DFT results

Task: estimate the a collision-limit estimate on ωB97M-V//PBE0-D3(BJ) result for the gas-phase reaction TiF4(NCMe) → TiF4 + MeCN (NCMe: acetonitrile) (remark: not checked against measurements).
Answer: log10 of an upper bound on the high-pressure rate constant in s⁻¹ (200 °C) 11.5, log10 of an upper bound on the high-pressure rate constant in s⁻¹ (300 °C) 12.4 and log10 of an upper bound on the high-pressure rate constant in s⁻¹ (400 °C) 13.1

Q: What does LAK ΔSCF on r2SCAN geometries give for an In atom (with a share of the trapped electrons; neighbours O at 2.13, 2.15, 2.24, 2.31 and 2.52 Å; nearest metal In at 2.87 Å; 5.05 Å from the defect) at interstitial H (charge -1; as a hydroxyl; nearest metals Ga at 2.4 Å, Ga at 2.4 Å, Zn at 2.6 Å, Zn at 3.1 Å and Zn at 3.1 Å) in InGaZnO$_{4}$ in the amorphous phase (remark: not checked against measurements; a learned potential made the glass; metals trap two of the electrons, and in HSE06 such forms are almost never as stable as charge +1; includes a lasting rearrangement of the glass; without the cell's charged background, about 0.2 eV higher per unit of positive charge)?
A: The core-level In 3d binding-energy shift (relative to its element's mean in the defect-free film) is -0.19 eV.

Q: What does r2SCAN+rVV10 give for the etch step (*O)2Si(OH)2 + H2O(g) + H2O(g) → (*O)Si(OH)3 + *OH + H2O(g) (H2O breaking the Si-O back bond, with a second H2O as the proton's relay; once the site has reacted with 1 H2O) on SiO$_{2}$ (amorphous, OH surface density 4.1/nm²) (initial coordination shell of the reacting Si: 4 O at 1.62, 1.63, 1.63 and 1.64 Å, scissile bond 1.63 Å, supercell area 1.45 nm²) (remark: one patch of a glass that a learned potential made; one site of one small amorphous model; the surface is metastable, as it has a lower form)?
A: The highest occupied level of the slab (before the step, relative to vacuum) is -7.89 eV, the lowest unoccupied level of the slab (before the step, relative to vacuum) is -1.90 eV and the change in the cell's outward dipole (at the transition state, from the surface before the step) is 0.01 e Å.

Q: What does r2SCAN+rVV10 give for one He atom in porous organosilicate glass (SiCOH) with two methyl groups to three Si (modelled as Si27C18O45H54) (at one cell's lowest site, centred 2.74 Å from the nearest atom of the undisturbed glass, closest contact He to H 2.78 Å) (remark: not checked against measurements; the glass is a bond-switching model)?
A: The solution energy (from the free gas, negative if bound) is -0.03 eV and the zero-point correction to the solution energy is 0.01 eV.